Calculated properties

Compound  Space group  Case  Functional  Remark  Result
In3AlAs4  P-4m2  neutral As vacancy (next to 2 Al and 2 In), 32-atom cell  hybrid DFT (HSE06)  -  calculated largest spacing between adjacent energy levels near the Fermi level 0.640 eV; calculated gap between the highest occupied and lowest unoccupied levels 0.000 eV
aluminum vanadate (AlVO$_{4}$)  Fd$\bar{3}$m, #227  -  PET-OMAD-S (machine-learned potential)  -  bulk elastic modulus 206 GPa
Sr$_{2}$CaCu$_{2}$  P4/mbm, #127  neutral B interstitial, vs. pure elements, 30 atoms/cell  hybrid DFT (HSE06)  doubtful: it includes the strain energy of another functional's geometry  formation energy E$_{f}$ 1.45 eV
Sr$_{2}$PdO$_{4}$  Pbam, #55  -  OFR2  -  calculated band gap E$_{g}$ 0.69 eV
CaMg$_{2}$La  Fm$\bar{3}$m, #225  neutral Mg vacancy, vs. pure elements, 32 atoms/cell  r²SCAN+SOC  doubtful: it includes the strain energy of another functional's geometry  formation energy E$_{f}$ 1.12 eV
Ta$_{5}$Nb$_{3}$Si$_{6}$  Amm2, #38  -  optB88-vdW  doubtful: it includes the strain energy of another functional's geometry  E$_{f}$ -0.26 eV/atom
copper molybdate (CuMoO$_{4}$)  Cmcm, #63  (110) surface plane, film 9.6 angstroms in thickness  r²SCAN+rVV10  -  electron affinity 5.17 eV
HfZr$_{3}$S$_{6}$  C2/m, #12  C replacing S (site 2 of 2), on 1 of 18 sublattice sites  SevenNet-l3i5 (machine-learned potential)  -  substitution energy 2.16 eV
V3C  Pmmn  -  GAM  -  DOS within ~0.4 eV of E$_{F}$ 0.651 states/eV per atom
WPt$_{6}$Ag  P4/mmm, #123  Mg replacing Ag, on 1 of 4 sublattice sites  AM05  doubtful: it includes the strain energy of another functional's geometry  substitution energy -2.19 eV
HfZrSn2Se8  P-3m1  As substituting for Se (site 2 of 4), 1 in 24  vdW-DF2  doubtful: the moment doesn't fit the electron count, so bands are partly filled on this k-mesh  net spin magnetic moment per cell 0.750 μ_B; maximum atom-resolved spin moment 0.105 μ_B
In$_{2}$GaAs$_{2}$Sb  I$\bar{4}$m2, #119  Cd replacing In, on 1 of 10 sublattice sites  DFT (r2SCAN)  -  cell length a 4.277 angstrom; unit-cell parameter c 18.67 angstrom; average distance from the dopant site to its 4 nearest neighbors 2.703 angstrom; ΔV$_{atom}$/V$_{atom}$ -0.508 %